With ωB97M-V//PBE0-D3(BJ), we obtain for gaseous SiBr3 a ground-state spin multiplicity of 2.
With ωB97M-V//ωB97X-D3(BJ), we obtain for gaseous Nb(NtBu)(OH)2⁺ (cation of: (tert-butylimido)dihydroxoniobium) a ground-state spin multiplicity of 1.
Calculations on gaseous AlCl(NHtBu)⁻ (anion of: (tert-butylamido)chloroaluminium) with ωB97M-V//ωB97X-D3(BJ) yield a ground-state spin multiplicity of 1.
Calculations on gaseous ReMe3⁻ (anion of: trimethylrhenium) with ωB97M-V//ωB97X-D3(BJ) yield a ground-state spin multiplicity of 4.
Calculations on gaseous MoO(OMe)2⁻ (anion of: dimethoxooxomolybdenum) with ωB97M-V//ωB97X-D3(BJ) yield a ground-state spin multiplicity of 2.
Calculations on gaseous Si(OEt)⁻ (anion of: ethoxosilicon) with ωB97M-V//ωB97X-D3(BJ) yield a ground-state spin multiplicity of 3.
Calculations on gaseous FeH(CO)2 (name: dicarbonylhydridoiron) with ωB97M-V//ωB97X-D3(BJ) (remark: a ground state's spin is unsure) yield a ground-state spin multiplicity of 4.
Calculations on gaseous RhCl3 with ωB97M-V//PBE0-D3(BJ) (remark: a ground state's spin is unsure) yield a ground-state spin multiplicity of 1.